Computed values

According to a hydrogen-like model (on r2SCAN+rVV10's band mass), a Cu-site vacancy (V_Cu) in AgCuZnSiTe₄ (I-4, #82) (remark: a hydrogen-like estimate) has a defect's acceptor level by HSE06, above the valence-band top of 0.04 eV and a defect's deepest level by HSE06, from the nearer band edge of 0.04 eV.